r2SCAN meta-GGA run on Hf2V3Co (R-3m) finished: elongation of the Wulff polyhedron = 1.05, equilibrium morphology flatness = 1, average surface energy γ_avg of the Wulff particle = 2.69 J/m^2, energy of formation of a 5 nm nanocrystal = 0.166 eV/atom, sphericity of the equilibrium crystal shape = 0.98
r2SCAN+rVV10 run on Bi2BaNa4 (R-3m) finished: elongation of the Wulff polyhedron = 1, equilibrium morphology flatness = 1.16, Wulff area fraction of the main facet family = 43 %, average surface energy γ_avg of the Wulff particle = 0.422 J/m^2, energy of formation of a 5 nm nanocrystal = -0.572 eV/atom, sphericity of the equilibrium crystal shape = 0.90
r2SCAN meta-GGA run on IrMgSr3O6 (R-3c) finished: elongation of the Wulff polyhedron = 1.24, equilibrium morphology flatness = 1, Wulff area fraction of the main facet family = 46 %, average surface energy γ_avg of the Wulff particle = 1.159 J/m^2, energy of formation of a 5 nm nanocrystal = -2.376 eV/atom, sphericity of the equilibrium crystal shape = 0.94
r2SCAN+rVV10 run on Mn2BiO6 (P-31m) finished: elongation of the Wulff polyhedron = 1, equilibrium morphology flatness = 1.37, Wulff area fraction of the main facet family = 44 %, average surface energy γ_avg of the Wulff particle = 1.03 J/m^2, energy of formation of a 5 nm nanocrystal = -1.715 eV/atom, sphericity of the equilibrium crystal shape = 0.93
r2SCAN meta-GGA run on Rh3Ti2Ca (P4/mmm) finished: elongation of the Wulff polyhedron = 1, equilibrium morphology flatness = 1.76, Wulff area fraction of the main facet family = 40.7 %, average surface energy γ_avg of the Wulff particle = 1.29 J/m^2, energy of formation of a 5 nm nanocrystal = -0.559 eV/atom, sphericity of the equilibrium crystal shape = 0.87
r2SCAN+rVV10 run on Ba3Lu4O9 (R3) finished: elongation of the Wulff polyhedron = 1.035, sphericity of the equilibrium crystal shape = 0.92
r2SCAN+rVV10 run on CsNa5Bi2 (Immm) finished: elongation of the Wulff polyhedron = 1.05, equilibrium morphology flatness = 1.13, Wulff area fraction of the main facet family = 22 %, average surface energy γ_avg of the Wulff particle = 0.32 J/m^2, energy of formation of a 5 nm nanocrystal = -0.357 eV/atom, sphericity of the equilibrium crystal shape = 0.94
r2SCAN+rVV10 run on CoSn3 (Cmce) finished: elongation of the Wulff polyhedron = 1.05, equilibrium morphology flatness = 1.27, Wulff area fraction of the main facet family = 21 %, average surface energy γ_avg of the Wulff particle = 0.89 J/m^2, energy of formation of a 5 nm nanocrystal = 0.186 eV/atom, sphericity of the equilibrium crystal shape = 0.94
r2SCAN+rVV10 run on Ge3Se4 (C2/m) finished: elongation of the Wulff polyhedron = 1.08, equilibrium morphology flatness = 1.17, Wulff area fraction of the main facet family = 26 %, average surface energy γ_avg of the Wulff particle = 0.30 J/m^2, energy of formation of a 5 nm nanocrystal = -0.105 eV/atom, sphericity of the equilibrium crystal shape = 0.91
r2SCAN meta-GGA run on MnTa2B2 (P4/mbm) finished: elongation of the Wulff polyhedron = 1.06, equilibrium morphology flatness = 1, average surface energy γ_avg of the Wulff particle = 3.212 J/m^2, energy of formation of a 5 nm nanocrystal = -0.418 eV/atom, sphericity of the equilibrium crystal shape = 0.96
r2SCAN meta-GGA run on ScY2N3 (P-3m1) finished: elongation of the Wulff polyhedron = 1, equilibrium morphology flatness = 1.001, Wulff area fraction of the main facet family = 100 %, average surface energy γ_avg of the Wulff particle = 1.13 J/m^2, energy of formation of a 5 nm nanocrystal = -1.839 eV/atom, sphericity of the equilibrium crystal shape = 0.81
r2SCAN meta-GGA run on Bi2In2Sc5 (Cmce) finished: elongation of the Wulff polyhedron = 1.03, equilibrium morphology flatness = 1.38, Wulff area fraction of the main facet family = 32 %, average surface energy γ_avg of the Wulff particle = 0.94 J/m^2, energy of formation of a 5 nm nanocrystal = -0.479 eV/atom, sphericity of the equilibrium crystal shape = 0.92
r2SCAN meta-GGA run on NiCu2O2 (C2/c) finished: elongation of the Wulff polyhedron = 1.08, equilibrium morphology flatness = 1.02, Wulff area fraction of the main facet family = 25 %, average surface energy γ_avg of the Wulff particle = 0.849 J/m^2, energy of formation of a 5 nm nanocrystal = -0.535 eV/atom, sphericity of the equilibrium crystal shape = 0.94
r2SCAN+rVV10 run on magnesium nitride (Pmma) finished: elongation of the Wulff polyhedron = 1.01, equilibrium morphology flatness = 1.108, Wulff area fraction of the main facet family = 52 %, average surface energy γ_avg of the Wulff particle = 1.25 J/m^2, energy of formation of a 5 nm nanocrystal = -0.732 eV/atom, sphericity of the equilibrium crystal shape = 0.87
r2SCAN meta-GGA run on Cr2Ti4Ge5 (Ibam) finished: elongation of the Wulff polyhedron = 1.04, equilibrium morphology flatness = 1.13, Wulff area fraction of the main facet family = 37.1 %, average surface energy γ_avg of the Wulff particle = 1.48 J/m^2, energy of formation of a 5 nm nanocrystal = -0.314 eV/atom
r2SCAN meta-GGA run on HfNi2Si (P6_3/mmc) finished: elongation of the Wulff polyhedron = 1, equilibrium morphology flatness = 1.07, Wulff area fraction of the main facet family = 30.3 %, average surface energy γ_avg of the Wulff particle = 2.39 J/m^2, energy of formation of a 5 nm nanocrystal = -0.512 eV/atom, sphericity of the equilibrium crystal shape = 0.96
r2SCAN meta-GGA run on Sc4N3 (R-3m) finished: elongation of the Wulff polyhedron = 1, equilibrium morphology flatness = 1.08, average surface energy γ_avg of the Wulff particle = 1.394 J/m^2, energy of formation of a 5 nm nanocrystal = -1.709 eV/atom
r2SCAN+rVV10 run on Sc3Ge (P4_2/n) finished: elongation of the Wulff polyhedron = 1, equilibrium morphology flatness = 1.007, Wulff area fraction of the main facet family = 26 %, average surface energy γ_avg of the Wulff particle = 1.46 J/m^2, energy of formation of a 5 nm nanocrystal = -0.337 eV/atom, sphericity of the equilibrium crystal shape = 0.96
r2SCAN meta-GGA run on HfCuGa (P63mc) finished: elongation of the Wulff polyhedron = 1, equilibrium morphology flatness = 1.119, average surface energy γ_avg of the Wulff particle = 2.02 J/m^2, energy of formation of a 5 nm nanocrystal = -0.210 eV/atom, sphericity of the equilibrium crystal shape = 0.95
r2SCAN meta-GGA run on TaSnO3 (C2) (remark: with most of the surface rearranged) finished: elongation of the Wulff polyhedron = 1.11, equilibrium morphology flatness = 1.56, Wulff area fraction of the main facet family = 22 %, average surface energy γ_avg of the Wulff particle = 0.634 J/m^2, energy of formation of a 5 nm nanocrystal = -2.273 eV/atom, sphericity of the equilibrium crystal shape = 0.90
r2SCAN+rVV10 run on Sn2Ti5C3 (R-3m) finished: elongation of the Wulff polyhedron = 1.17, equilibrium morphology flatness = 1, Wulff area fraction of the main facet family = 39 %, average surface energy γ_avg of the Wulff particle = 2.10 J/m^2, energy of formation of a 5 nm nanocrystal = -0.655 eV/atom, sphericity of the equilibrium crystal shape = 0.92
r2SCAN+rVV10 run on Zr5In4Al (P4/mmm) finished: elongation of the Wulff polyhedron = 1.19, equilibrium morphology flatness = 1, average surface energy γ_avg of the Wulff particle = 1.62 J/m^2, energy of formation of a 5 nm nanocrystal = -0.180 eV/atom, sphericity of the equilibrium crystal shape = 0.92
r2SCAN+U run on wolframite-type manganese molybdate (P2/c) finished: elongation of the Wulff polyhedron = 1.126, equilibrium morphology flatness = 1.41, Wulff area fraction of the main facet family = 26 %, average surface energy γ_avg of the Wulff particle = 0.65 J/m^2, energy of formation of a 5 nm nanocrystal = -2.006 eV/atom, sphericity of the equilibrium crystal shape = 0.90
r2SCAN meta-GGA run on Zr8ON2 (C2/m) finished: elongation of the Wulff polyhedron = 1.02, equilibrium morphology flatness = 1.066, Wulff area fraction of the main facet family = 15 %, average surface energy γ_avg of the Wulff particle = 1.94 J/m^2, energy of formation of a 5 nm nanocrystal = -1.034 eV/atom, sphericity of the equilibrium crystal shape = 0.96
r2SCAN meta-GGA run on Hf6In2N (P-3m1) finished: elongation of the Wulff polyhedron = 1.18, equilibrium morphology flatness = 1, Wulff area fraction of the main facet family = 36 %, average surface energy γ_avg of the Wulff particle = 1.72 J/m^2, energy of formation of a 5 nm nanocrystal = -0.313 eV/atom, sphericity of the equilibrium crystal shape = 0.94
r2SCAN+rVV10 run on Hg3CuSe4 (I-42m) finished: elongation of the Wulff polyhedron = 1, equilibrium morphology flatness = 1.02, Wulff area fraction of the main facet family = 54 %, average surface energy γ_avg of the Wulff particle = 0.39 J/m^2, energy of formation of a 5 nm nanocrystal = -0.116 eV/atom, sphericity of the equilibrium crystal shape = 0.96
r2SCAN meta-GGA run on Fe4HfP2 (P4_2/mnm) finished: elongation of the Wulff polyhedron = 1, equilibrium morphology flatness = 1.04, average surface energy γ_avg of the Wulff particle = 1.78 J/m^2, energy of formation of a 5 nm nanocrystal = -0.390 eV/atom, sphericity of the equilibrium crystal shape = 0.94, area fraction of {001} facets in the Wulff shape = 2.7 %
r2SCAN+rVV10 run on CaSb2Te4 (R-3m) finished: elongation of the Wulff polyhedron = 1, equilibrium morphology flatness = 2.61, Wulff area fraction of the main facet family = 57 %, average surface energy γ_avg of the Wulff particle = 0.27 J/m^2, energy of formation of a 5 nm nanocrystal = -0.514 eV/atom, sphericity of the equilibrium crystal shape = 0.763
r2SCAN meta-GGA run on Ni3YGe2 (C2/m) finished: elongation of the Wulff polyhedron = 1.01, equilibrium morphology flatness = 1.05, Wulff area fraction of the main facet family = 37 %, average surface energy γ_avg of the Wulff particle = 1.567 J/m^2, energy of formation of a 5 nm nanocrystal = -0.436 eV/atom, sphericity of the equilibrium crystal shape = 0.93
r2SCAN+rVV10 run on Sc3Te2Se (C2/m) finished: elongation of the Wulff polyhedron = 1.01, equilibrium morphology flatness = 1.01, Wulff area fraction of the main facet family = 62 %, average surface energy γ_avg of the Wulff particle = 0.654 J/m^2, energy of formation of a 5 nm nanocrystal = -1.336 eV/atom
r2SCAN meta-GGA run on GdCdPb2 (P4/mmm) finished: elongation of the Wulff polyhedron = 1.08, equilibrium morphology flatness = 1, Wulff area fraction of the main facet family = 73 %, average surface energy γ_avg of the Wulff particle = 0.59 J/m^2, energy of formation of a 5 nm nanocrystal = -0.274 eV/atom, sphericity of the equilibrium crystal shape = 0.92
r2SCAN+rVV10 run on SnMg3La4 (R-3m) finished: elongation of the Wulff polyhedron = 1.04, equilibrium morphology flatness = 1, Wulff area fraction of the main facet family = 38 %, average surface energy γ_avg of the Wulff particle = 0.954 J/m^2, energy of formation of a 5 nm nanocrystal = -0.091 eV/atom, sphericity of the equilibrium crystal shape = 0.95